First-principles data

Crystal  Functional  Remark  lg(k<sub>des</sub>/s⁻¹) at T = 200 °C  lg(k<sub>des</sub>/s⁻¹) at T = 300 °C  lg(k<sub>des</sub>/s⁻¹) at T = 400 °C
CH3CHCHCCH adsorbed on Al/Ir-terminated IrAl(110)  detailed balance with unit sticking on r2SCAN+rVV10//rev-vdW-DF2  the same calculation in rev-vdW-DF2 missed its lab check on binding energies  -14.2  -8.3  -4.1
MoF<sub>5</sub> adsorbed on the Si-terminated (112) surface of tetragonal MoSi<sub>2</sub>  detailed balance with unit sticking on rev-vdW-DF2  this method missed its lab check on binding energies  -10.3  -5.3  -1.9
CF<sub>4</sub>/Ru(0001) adsorption system  detailed balance with unit sticking on r2SCAN+rVV10//rev-vdW-DF2  the same calculation in rev-vdW-DF2 missed its lab check on binding energies  12.6  12.8  13.0
Al(CH3)I2 adsorbed on Al-terminated θ-CuAl2(001)  detailed balance with unit sticking on optB88-vdW//rev-vdW-DF2  the same calculation in rev-vdW-DF2 missed its lab check on binding energies  -3.5  0.1  2.6
C<sub>6</sub>H<sub>6</sub> adsorbed on the Si-terminated (112) surface of tetragonal WSi<sub>2</sub>  detailed balance with unit sticking on r2SCAN+rVV10//rev-vdW-DF2  the same calculation in rev-vdW-DF2 missed its lab check on binding energies  5.8  7.8  9.1
AlH2(EtCp) adsorbed on Al/Co-terminated CoAl(110)  detailed balance with unit sticking on r2SCAN+rVV10//rev-vdW-DF2  the same calculation in rev-vdW-DF2 missed its lab check on binding energies; some starts fell apart, so it may be short-lived; the slab's lower magnetic state isn't used  -29.1  -20.5  -14.5
Mo(111) with adsorbed cyclo-C(CH<sub>2</sub>CH<sub>3</sub>)CH<sub>2</sub>CH<sub>2</sub>CHCHCH  detailed balance with unit sticking on r2SCAN+rVV10//rev-vdW-DF2  the same calculation in rev-vdW-DF2 missed its lab check on binding energies  -12.6  -7.2  -3.4
NH<sub>3</sub>/Pt(111) adsorption system  detailed balance with unit sticking on optB88-vdW//rev-vdW-DF2  the same calculation in rev-vdW-DF2 missed its lab check on binding energies  4.1  6.0  7.3
Al(CH<sub>3</sub>)F<sub>2</sub>/Al<sub>3</sub>Ti(110) (Al-terminated)  detailed balance with unit sticking on r2SCAN+rVV10//rev-vdW-DF2  the same calculation in rev-vdW-DF2 missed its lab check on binding energies  -4.6  -0.8  1.8
CH<sub>2</sub>CCHC(CH<sub>2</sub>)OH adsorbate on a Sc/Si-terminated ScSi(010) slab (bulk axes c < a < b)  detailed balance with unit sticking on rev-vdW-DF2  this method missed its lab check on binding energies  -12.9  -7.4  -3.6
SiClI3 adsorbed on Ni/Si-terminated NiSi(111)  detailed balance with unit sticking on rev-vdW-DF2  this method missed its lab check on binding energies  9.9  11.1  12.0
TaCl<sub>4</sub>/TaSi<sub>2</sub>(10-12) (Si-terminated)  detailed balance with unit sticking on r2SCAN+rVV10//rev-vdW-DF2  the same calculation in rev-vdW-DF2 missed its lab check on binding energies; some starts fell apart, so it may be short-lived  -7.6  -3.1  0.0